First-principles data

We ran transition-state theory on r2SCAN+rVV10 on the etch step (*NH)2(*O)SiF + HF(g) + H2O(g) → (*NH)2SiF2 + *OH + H2O(g) (HF breaking the Si-O back bond, with H2O as the proton's relay; NH in place of two of the site's O neighbours) on α-cristobalite SiO2(101) with 4.9 single silanols per nm² (1.63 nm² cell) (remark: this method missed its lab check on barriers; a lower path may exist) and found that its base-10 logarithm of the first-order rate constant in s⁻¹ for reaction of the adsorbed reactant at 25 °C is -20.0, its base-10 logarithm of the first-order rate constant in s⁻¹ for reaction of the adsorbed reactant at 250 °C is -6.8 and its base-10 logarithm of the first-order rate constant in s⁻¹ for reaction of the adsorbed reactant at 600 °C is 0.3.

We ran transition-state theory on rev-vdW-DF2//r2SCAN+rVV10 on the reaction S-H* + AlMe3 → S-AlMe2* + CH4 (first ligand exchange) on Ge(100)-(2×1) with 0.5 ML SH and 0.5 ML H, one of each per dimer, every SH on the same side of the dimer row (1.28 nm² cell) (remark: r2SCAN+rVV10 missed its lab check on barriers) and found that its log₁₀ of the first-order rate constant for reaction from the adsorbed state, in s⁻¹, at 300 °C is 8.5 and its log₁₀ of the first-order rate constant for reaction from the adsorbed state, in s⁻¹, at 400 °C is 9.1.

We ran transition-state theory on HSE06-D3(BJ)//r2SCAN+rVV10 with a ωB97M-V cluster correction on the reaction Si-H* + Al(NMe2)3 → Si-Al(NMe2)2* + HNMe2 (ligand exchange on a hydrogen-ended surface) on Si(100)-(2×1):H (one H per dimer atom) (1.18 nm² cell) (remark: not checked against measurements) and found that its log10 of the first-order rate constant in s⁻¹ for barrier crossing from the adsorbed state at 100 °C is 0.4, its log10 of the first-order rate constant in s⁻¹ for barrier crossing from the adsorbed state at 200 °C is 3.0, its log10 of the first-order rate constant in s⁻¹ for barrier crossing from the adsorbed state at 300 °C is 4.8 and its log10 of the first-order rate constant in s⁻¹ for barrier crossing from the adsorbed state at 400 °C is 6.0.

We ran transition-state theory on RPBE//r2SCAN+rVV10 on the etch step (*N)2(*NH)SiF + HF(g) + HF(g) → (*N)2SiF2 + *NH2 + HF(g) (HF breaking the Si-N back bond (to *NH), with a second HF as the proton's relay) on non-crystalline Si3N4 with surface concentrations [NH2] = 4.3 nm⁻² and [NH] = 4.3 nm⁻² (at the Si that starts bonded to F at 1.61, N at 1.70, N at 1.78 and N at 1.82 Å, whose 1.70 Å bond breaks, 1.16 nm² cell) (remark: r2SCAN+rVV10 missed its lab check on barriers; a higher saddle may lie on the way; a proton is already shared or passed in the adsorbed state; its edge-sharing tetrahedra may be unusually reactive; one patch of a glass that a learned potential made; one site of one small amorphous model; the path runs on past a lower adduct; the products lie above the transition state; the saddle covers only a later part of the step; the surface is metastable, as it has a lower form) and found that its base-10 logarithm of the first-order rate constant in s⁻¹ for reaction of the adsorbed reactant at 25 °C is -30.3, its base-10 logarithm of the first-order rate constant in s⁻¹ for reaction of the adsorbed reactant at 250 °C is -11.6 and its base-10 logarithm of the first-order rate constant in s⁻¹ for reaction of the adsorbed reactant at 600 °C is -1.6.

We ran transition-state theory on RPBE//r2SCAN+rVV10 on the reaction O-H* + Ti(OiPr)4 → O-Ti(OiPr)3* + iPrOH (first ligand exchange) on chlorinated α-Al2O3(0001) with terminal Cl at 5.1 nm⁻² and bridging OH at 5.1 nm⁻² (1.37 nm² cell) (remark: r2SCAN+rVV10 missed its lab check on barriers; a higher saddle may lie on the way; a lower path may exist; the saddle covers only a later part of the step) and found that its lg(k/s⁻¹), intermediate → TS, at 100 °C is -64.4, its lg(k/s⁻¹), intermediate → TS, at 200 °C is -47.9, its lg(k/s⁻¹), intermediate → TS, at 300 °C is -37.2 and its lg(k/s⁻¹), intermediate → TS, at 400 °C is -29.7.